tetragonal ZrTi2GeO8 (space group #121) by revTPSS (remark: doubtful: it includes the strain energy of another functional's geometry) -> formation energy per atom -2.73 eV atom⁻¹
orthorhombic Co5Ge3 (space group #65) by LDA (remark: doubtful: it includes the strain energy of another functional's geometry) -> formation energy per atom -0.22 eV atom⁻¹
monoclinic HgPbS2 (space group #12) by PBEsol -> formation energy per atom -0.30 eV atom⁻¹
tetragonal GaAl2Ru12 (space group #87) by BLYP (remark: doubtful: it includes the strain energy of another functional's geometry) -> formation energy per atom -0.01 eV atom⁻¹
orthorhombic TaZr2Ge6 (space group #21) by AM05 (remark: doubtful: it includes the strain energy of another functional's geometry) -> formation energy per atom -0.54 eV atom⁻¹
orthorhombic BiSc3S2 (space group #71) by PBEsol -> formation energy per atom -1.46 eV atom⁻¹
tetragonal InSbTe2 (space group #123) by RPA@r2SCAN -> formation energy per atom -0.16 eV atom⁻¹
monoclinic Sc2Te2ClBr (space group #8) by r2SCAN+rVV10+SOC -> formation energy per atom -1.71 eV atom⁻¹
Fe2Te3 (space group R-3) by BEEF-vdW -> formation energy per atom -0.01 eV atom⁻¹
monoclinic V2CdS6 (space group #12) by PET-OMat-S (machine-learned potential) (remark: doubtful: it includes the strain energy of another functional's geometry) -> formation energy per atom -0.50 eV atom⁻¹
hexagonal HfSc2O (space group #194) by MACE-MPA-0 (machine-learned potential) -> formation energy per atom -1.55 eV atom⁻¹
trigonal Al2Hf6O (space group #164) by r²SCAN -> formation energy per atom -0.83 eV atom⁻¹